Computed values

| Crystal | Symmetry | Case | Theory | Remark | Result |
|---|---|---|---|---|---|
| O3 adsorbate on an unpassivated Si0.5Ge0.5(100) substrate, p(2×2) buckled-dimer reconstruction | - | molecular adsorption, coverage 0.82 nm⁻² | HSE06-D3//r²SCAN+rVV10 | the same calculation in r2SCAN+rVV10 missed its lab check; one random arrangement of the alloy; at best metastable, as a reacted form is lower in r2SCAN+rVV10 | adsorption energy E_ads (negative = exothermic) -4.36 eV |
| W self-diffusion along the Σ17 (530)[001] symmetric tilt grain boundary in bcc W | - | - | RPBE | the same calculation in r2SCAN missed its lab check | E_m of the W vacancy along [001] 1.23 eV; E_m of the W vacancy along [3-50] 1.23 eV; activation energy for W self-interstitial migration along [001] 1.03 eV; activation energy for W self-interstitial migration along [3-50] 1.53 eV |
| HCN adsorbed on Ni/Si-terminated NiSi(010) (axes b < a < c) | - | - | r²SCAN+rVV10//rev-vdW-DF2 | the same calculation in rev-vdW-DF2 missed its lab check on binding energies | ΔG_ads (harmonic approximation, 200 °C, 10 Pa) -0.82 eV; ΔG_ads (harmonic approximation, 300 °C, 10 Pa) -0.56 eV; ΔG_ads (harmonic approximation, 400 °C, 10 Pa) -0.31 eV |
| bare Cu(111) | - | reaction C4H10O3P* + H2 → BuPO3H2 + H* at a full inhibitor layer of butylphosphonic acid (bound by BuPO3H2 → PC4H10O3* + ½ H2; 5.4 per nm²), 1.48 nm² cell | RPBE//r²SCAN+rVV10 | r2SCAN+rVV10 missed its lab check on layers' densities and losses | E(adsorbed products) − E(separated reactants) -0.18 eV; reaction energy between isolated reactants and isolated products -1.71 eV; ΔE_des (gaseous product) -1.53 eV |
| Si-N bond breaking by H2O (H3PO4-assisted, aqueous, Si3N4 cluster model Si(OH)3-N(SiH3)2) | - | extra explicit waters: 3, etchant: 1 M, mechanism: associative | PBE0-D3(BJ)/SMD//B3LYP-D4 | this method missed its lab check; ωB97M-V's Si-N barriers are far below those from measured etch rates | largest free energy barrier at 25 °C measured from the reactants or any preceding minimum 76.6 kJ mol⁻¹; log10 of the Eyring rate constant per bond (s⁻¹) at 25 °C and 1 M etchant -0.6 |
| peroxide center from intrinsic hole trapping (q = +2) in low-density amorphous InGaZnO4 at 5.24 g/cc | - | on atoms no more than a few Å from an O site at the VB top that originally had Zn–O bonds of 1.83 and 1.90 Å and one In–O bond of 2.11 Å | DD-PBE0 | a learned potential made the glass; not checked against measurements, and a related check on crystals missed; one site in one model | E_CBM - E(2+/0) 2.68 eV; E(2+/0) - E_VBM 1.13 eV |
| copper dialuminide | No. 140 | gold diffusing by the vacancy mechanism, occupying the Al lattice site, associated with a missing Al atom | DFT (r2SCAN) | this method missed its lab check; an upper bound | activation energy for diffusion with a frozen-in vacancy concentration 0.29 eV |
| protolytic cleavage of a ligand from Rh(CH2CHCH2)3 by (CH3)2NNH2 yielding Rh(CH3N(CH3)NH)(CH2CHCH2)2 and CH3CHCH2 in the gas phase | - | - | PBE0-D3(BJ)//ωB97X-D3(BJ) | the same calculation in ωB97M-V missed its lab check on transition metals' reaction enthalpies | ΔH_rxn at 298 K 19.2 kJ mol⁻¹ |
| amorphous In-Zn mixed oxide with a molar In-to-Zn ratio of 1:2 | - | Zn atom (neighbours O at 1.93, 2.00 and 2.02 Å; H at 1.69 Å; nearest metal Zn at 3.06 Å; 1.69 Å from the defect) at an O vacancy holding one H (charge +1; as H on metal; the missing O was bonded to 3 In and 1 Zn; nearest metals Zn at 2.1 Å, In at 2.1 Å, In at 2.6 Å, In at 3.1 Å and In at 3.2 Å) | DFT (r2SCAN) | not checked against measurements; a learned potential made the glass; without the cell's charged background, about 0.2 eV higher per unit of positive charge; with the core hole its sign may differ | initial-state Zn 1s core-level shift (CLS) from the mean Zn binding energy in the defect-free film 0.28 eV; change in the atom's initial-state Zn 1s binding energy on introducing the defect 0.57 eV |
| free-standing hexagonal BN monolayer with one N atom replaced by Ti | - | - | hybrid DFT (HSE06) | the same atoms are lower as another defect; the spin is unsure; such sites, shapes and spins missed their lab check | total magnetic moment (spin only) in charge state +1 2 Bohr magnetons |
| aqueous cleavage of the Si-Si bond of SiH3-SiH3 (a cluster model of silicon) by water (helped by ethylenediamine) | - | extra explicit waters: 3, etchant: 1 M, mechanism: associative | LC-ωPBE-D3(BJ)/SMD//B3LYP-D4 | this method missed its lab check | largest free energy barrier at 25 °C measured from the reactants or any preceding minimum 76.7 kJ mol⁻¹; log10 of the Eyring rate constant per bond (s⁻¹) at 25 °C and 1 M etchant -0.6 |
| electron-induced cleavage of a free B(SiCl3)Cl2 molecule into neutral BCl2, the SiCl3⁺ fragment ion and 2 outgoing electrons | - | - | B2GP-PLYP-D3(BJ)//ωB97X-D3(BJ) | not checked against measurements | thermochemical threshold at 0 K 11.54 eV |
| hydroxylated α-Al2O3(0001) surface with 15.3 bridging OH groups per nm² | - | ordered monolayer of the silanetriol C18H40O3Si (O-H* + R-Si(OH)3 → O-Si(OH)2R* + H2O, R = octadecyl) | optB88-vdW on rev-vdW-DF2 geometries | not checked against measurements; the silanes aren't cross-linked; a small difference, which magnifies errors | differential reaction energy per molecule from 3.41 to 5.11 molecules/nm² (negative = favorable) -1.1 eV |
| wurtzite AlN | P63mc | interstitial Mg, charge +2, no free-carrier scattering, 1e20 defects/cm³, averaged over directions | PBEsol (partly with r²SCAN force constants) + T-matrix and Boltzmann transport | the same calculation in r2SCAN missed its lab check on dopants that give free carriers; the defect's scattering is probably a little low | lattice thermal conductivity at 300 K with a boundary scattering length of 20 nm 25.1 W/(m·K); lattice thermal conductivity at 300 K with a boundary scattering length of 100 nm 51.3 W/(m·K); lattice thermal conductivity at 300 K with a boundary scattering length of 1000 nm 97.3 W/(m·K) |
| *SiH2F → *SiHF + *H over Mo(110) | - | - | optB88-vdW//rev-vdW-DF2 | the same calculation in rev-vdW-DF2 missed its lab check | E_TS − E_IS, with the adsorbed reactant as initial state 0.14 eV |
| gas-phase reaction P(NMe2)2 → P(NMe2) + NMe2 | - | - | ωB97M(2)//PBE0-D3(BJ) | not checked against measurements | BDE at 298 K 269.5 kJ mol⁻¹ |
| the gas-phase dissociative ionization e⁻ + GeH2(NH2)2 → GeH2(NH2) + NH2⁺ + 2 e⁻ | - | - | PBE0-D3(BJ)//ωB97X-D3(BJ) | not checked against measurements | thermochemical threshold at 0 K 14.55 eV |
| surface reaction CH3C(C)CH(ads) + O(ads) → CH3C(C)C(ads) + OH(ads) on Ru(0001) | - | - | harmonic transition-state theory on rev-vdW-DF2 | this method missed its lab check on barriers | lg(k_f/s⁻¹) at 200 °C, site-normalised, unit coverages -3.7; lg(k_f/s⁻¹) at 300 °C, site-normalised, unit coverages -0.7; lg(k_f/s⁻¹) at 400 °C, site-normalised, unit coverages 1.4; log10 of the reverse reaction rate per site in s⁻¹ at unit coverages and 300 °C 5.7 |
| wurtzite gallium nitride | - | silicon–fluorine defect pair (Si_{Ga}–F_{i}), lowest-energy configuration for each charge state | DD-r²SCAN | not checked against measurements | defect relaxation volume for q = 0 2.2 Å3; biaxial strain coefficient of the formation energy, (001) plane, tensile strain positive, charge state q = 0 -40 meV/%; minimum ∂E_form/∂ε over orientations, uniaxial tension along [100] with lateral relaxation, charge state 0 -20 meV/%; strain derivative of the defect formation energy for uniaxial stress along [100] (tensile strain positive), charge state 0, maximum over defect orientations -10 meV/% |
| clean Pt(111) surface after uptake of 22.5 O atoms/nm² | - | removal of one surface atom as PtO2(g), surface unit cell of 0.80 nm² | RPBE//r²SCAN+rVV10 | not checked against measurements; a rebuilt layer, which a real surface needn't reach; an upper bound | energy required for removal at the least strongly held site found, any ligands being taken from the surface 3.39 eV |
| zinc sulfide | No. 216 | shear displacement of 1/2[1-10] across the (111) slip plane, shuffle set, p = 10×10²⁰ cm⁻³ | DFT (r2SCAN) | - | length of the slip vector, b 3.812 Å |
| amorphous In2O3 | - | O atom (bonded to 4 In; 3.41 Å from the defect) at an O vacancy (charge +2; the missing O was bonded to 3 In; nearest metals In at 2.2 Å, In at 2.6 Å, In at 2.7 Å, In at 3.4 Å and In at 3.7 Å) | HSE06 on r²SCAN geometries | such values missed their lab check; a learned potential made the glass; includes a lasting rearrangement of the glass | C_Q (e²qQ/h) of ¹⁷O -2.02 MHz |
| gas-phase dissociative ionization e⁻ + RhMe3 → RhMe2⁺ + CH3 + 2 e⁻ | - | - | PBE0-D3(BJ)//ωB97X-D3(BJ) | not checked against measurements; a ground state's spin is unsure | thermochemical threshold at 0 K 10.28 eV |
| amorphous SiO2 with 4.1 OH per nm² | - | reaction [C6H4N3]* + HfCl4 → Cl* + [C6H4N3]HfCl3 at a full inhibitor layer of benzotriazole (bound by benzotriazole + OH* → C6H4N3* + H2O; 2.1 per nm²), 1.45 nm² cell | rev-vdW-DF2//r²SCAN+rVV10 | not checked against measurements; one patch of a glass that a learned potential made; the slab has a lower form | E(adsorbed products) − E(separated reactants) 0.08 eV; reaction energy between isolated reactants and isolated products 0.61 eV |